Simulation summary

At the ωB97M-V//r2SCAN+rVV10 level, the reaction [C2H5O]* + HfI4 → I* + [C2H5O]HfI3 at a full inhibitor layer of ethanol (bound by EtOH + OH* → C2H5O* + H2O; 5.9 per nm²) on amorphous HfO2 with 6.7 OH/nm² (surface cell area 1.19 nm²) (remark: not checked against measurements; one patch of a glass that a learned potential made; other bonds change too) shows a reaction energy (from the separated reactants to the separated products) of 0.06 eV.
At the rev-vdW-DF2 level, CH2CH* + O* → CH2C* + OH* on Rh(211) (remark: not checked against measurements) shows a reaction energy (each species adsorbed separately) of -0.52 eV.
According to rev-vdW-DF2//r2SCAN+rVV10, the reaction SiH3* → SiH2* + H* (further dissociation; following SiH4 → SiH3* + H*; the grafted Si is bonded to three Mo of the surface) on adsorbate-free Mo(110) (1.12 nm² supercell) (remark: not checked against measurements) has a reaction energy of -0.21 eV and a reaction energy (to the product, at the best site found) of -0.41 eV.
According to rev-vdW-DF2//r2SCAN+rVV10, the reaction OH* + phenol → OPh* + H2O on amorphous SiO2 with 4.1 OH/nm² (surface cell area 1.45 nm²) (remark: not checked against measurements; one patch of a glass that a learned potential made; the slab has a lower form) has a reaction energy (from the separated reactants to the adsorbed products) of -0.60 eV, a reaction energy (from the separated reactants to the separated products) of -0.07 eV and a desorption energy of the gaseous product of 0.53 eV.
According to optB88-vdW//rev-vdW-DF2, the loss of one Cl ligand from Al(CH3CH(CH3)O)Cl2* to form Al(CH3CH(CH3)O)Cl* + Cl* on γ-TiAl(110) (Al-terminated) (remark: this method puts whole depositions too far uphill) has a reaction energy (each species adsorbed separately) of 0.31 eV.
At the rev-vdW-DF2 level, the reaction MoOCl2* → MoOCl* + Cl* on Si-terminated hexagonal MoSi2(10-11) (remark: this method puts whole depositions too far uphill) shows a reaction energy (each species adsorbed separately) of -0.07 eV.
According to rev-vdW-DF2, CH3C(O)O* → CH2C(O)O* + H* on Ru(10-11) (remark: not checked against measurements) has a reaction energy (each species adsorbed separately) of -0.15 eV.
At the ωB97M-V//r2SCAN+rVV10 level, the reaction Cl* + H* → HCl(g) (recombinative desorption) at neighbouring atoms of two dimers in one row (Si-Cl and Si-H) on H-passivated Si0.75Ge0.25(001)-2×1, except at the reaction site, pseudomorphic to Si with −1.0% in-plane strain (2.36 nm² supercell) (remark: not checked against measurements; one random arrangement of the alloy) shows a reaction energy (to the separated products) of 3.56 eV.
According to r2SCAN+rVV10//rev-vdW-DF2, the reaction AlHF* → AlH* + F* on Al-terminated Al3Ti(110) (remark: this method puts whole depositions too far uphill) has a reaction energy (each species adsorbed separately) of 0.46 eV.
According to optB88-vdW//rev-vdW-DF2, the reaction IrO(MeCp)* → Ir(MeCp)* + O* on Ir(111) (remark: this method puts whole depositions too far uphill) has a reaction energy (each species adsorbed separately) of -0.33 eV.
According to rev-vdW-DF2, the elementary step Mo(NH3)Cl2* → Mo(HCl)(NH2)Cl* on β-Mo2N(001) with Mo/N termination (remark: this method puts whole depositions too far uphill) has a reaction energy (each species adsorbed separately) of 1.36 eV.
At the ωB97M-V//r2SCAN+rVV10 level, the ligand transfer Cl* + H(Me2amd) → Me2amd* + HCl (Me2amd = N,N'-dimethylacetamidinate), which hands Me2amd to a top Cu atom (originally bonded to 3 Cl) on CuCl surface with (110) orientation (1.60 nm² supercell) (remark: not checked against measurements; the product has a lower form; the whole slab distorted, so it may not be the real surface) shows a reaction energy (from the separated reactants to the separated products) of 0.65 eV and a desorption energy of the gaseous product of 0.36 eV.
According to r2SCAN+rVV10, the ligand transfer O* + COF2 → O-COF* + F*, which hands F to a top In atom (originally bonded to 5 O) on (111)-oriented bixbyite In2O3 with a clean surface (1.78 nm² supercell) (remark: not checked against measurements; the ligand ends on another atom) has a reaction energy (from the separated reactants to the product, at the best site found) of -2.60 eV.
According to HSE06-D3(BJ)//r2SCAN+rVV10, the etch step (*Si)3SiF + CF3(g) → (*Si)2SiF(CF3) + *Si• (CF3• breaking the Si-Si back bond) on Si(111), with one F on each top Si atom (1.15 nm² cell) (remark: not checked against measurements; its electronic state is in doubt) has a reaction energy (from the separated reactants to the product) of 0.11 eV.
According to RPBE//rev-vdW-DF2, the reaction cyclo[C(O)CCCHCHCHCHCH]* → CCCHCHCHCHCHCO* on Cu(111) (remark: not checked against measurements) has a reaction energy (each species adsorbed separately) of 0.50 eV.
According to optB88-vdW//rev-vdW-DF2, Si3H8* dissociation to SiH3SiH2* + SiH3* on Si-precovered NiSi(111) (Ni/Si termination, 2.6 Si adatoms nm⁻²) (supercell area of 1.16 nm²) (remark: not checked against measurements) has a reaction energy (each species adsorbed separately) of -0.95 eV.